Simulation summary

Formula, Case, Method, Remark, Mean length of the stretching bonds [Å]
α-cristobalite SiO2(101) with 4.9 single silanols per nm², "band of the Si-O stretch of OH bonded to Hf and Si (mixed with the motion of the slab's own bonds; bend of OH bonded to Si; 2 modes per cell) at the reacting site after the step O-HfCl3* + N2H4 → O-HfCl2(NHNH2)* + HCl (earlier: HfCl4 binds at O-H and loses Cl as HCl), 1.6 nm² cell", rev-vdW-DF2, the product may have lower forms, 1.684